First-principles data

HISS run on Ge dangling bond (backed by two Si and one Ge) with N in place of the Ge near the interface of SiO2 on relaxed Si0.5Ge0.5(001), 0.5 angstroms inside the Si0.5Ge0.5 from interface 2 (remark: one site in one model; not checked against measurements) finished: passivation reaction energy (negative if exothermic) exchanging atoms with N2 molecules and Ge (Fermi level at mid-gap of Si0.5Ge0.5) = -0.70 eV